Computed values

Crystal & System & Theory & q$_{Bader}$(ads) [e] & Change in work function due to adsorption [eV] & Maximum harmonic vibrational wavenumber of the adsorbate [cm-1] \\
\hline
CH$_3$ adsorbed on the Ru(0001) surface precovered with 2.9 × 10^14 PF$_3$/cm² & simulation cell of 1.02 nm² in the surface plane & rev-vdW-DF2 & -0.25 & -0.22 & 2812 \\